DFT results

formula  symmetry  case  method  remark  log₁₀ solubility of Cl (Cl/host atomic ratio) at 100 °C  log₁₀ solubility of Cl (Cl/host atomic ratio) at 400 °C  log₁₀ solubility of Cl (Cl/host atomic ratio) at 800 °C
Si2Zr  Cmcm, No. 63  Cl_{i}, host Si forced off its site and replaced there by Cl, exposed to 1 bar Cl2 gas, compound formation suppressed  r2SCAN+rVV10 on rescaled r2SCAN geometries  not checked against measurements  -54.8  -32.3  -21.7
NNb  P-6m2, No. 187  Cl_{i}, host N forced off its site and replaced there by Cl, exposed to 1 bar Cl2 gas, compound formation suppressed  r²SCAN  not checked against measurements; the small cell strains the interstitial, raising its energy  -114.0  -65.3  -42.6
Pd2Si  P-62m, No. 189  Cl_{i}, at 1 bar Cl2, assuming no compound formation  PBEsol on rescaled r2SCAN geometries  not checked against measurements  -39.2  -23.8  -16.7
Nb  Im-3m, No. 229  bound vacancy–chlorine pair, exposed to Cl2 gas at 1 bar, equilibrium vacancy population, compound formation suppressed  r²SCAN  not checked against measurements  -16.0  -10.4  -7.7